Simulation summary

| formula | case | method | COM distance from the sheet midplane [angstrom] | lateral distance of the center of mass from the defect center [angstrom] | angle between the line from the molecule's F to its H and the normal that points away from the sheet [degrees] | net Bader charge on the molecule [e] | min. r(H_mol···N_sheet) [angstrom] | r_FH of the molecule [angstrom] |
|---|---|---|---|---|---|---|---|---|
| one HF molecule on free-standing graphene with a divacancy whose 4 rim atoms are replaced by N | in its physisorption well | r2SCAN+rVV10 | 2.10 | 0.44 | 156 | -0.05 | 1.79 | 0.962 |